Computed values

the gas-phase addition Nb((CH3)3CN)(N(CH3)2)3 + HI → Nb((CH3)3CNH)(N(CH3)2)3I was studied in ωB97X-D3(BJ), where its H-I distance (broken bond, in the product) equals 2.80 Å, its H-I Mayer bond order (broken bond, in the product) equals 0.00, its Nb-I distance (new bond in the product) equals 2.88 Å, its Nb-I Mayer bond order (new bond in the product) equals 0.99, its H-N distance (new bond in the product) equals 1.01 Å and its H-N Mayer bond order (new bond in the product) equals 0.91.